Computed values

At the r²SCAN+rVV10 level, the reaction Hf* + 4 F* + 4 CF3COOH(g) → Hf vacancy + Hf(CF3COO)4(g) + 4 HF(g) at a top Hf atom (originally bonded to 6 F) on (100) HfF4 (1.52 nm² supercell) (remark: this method missed its lab check on which materials etch) shows a total reaction energy per atom removed of 4.27 eV.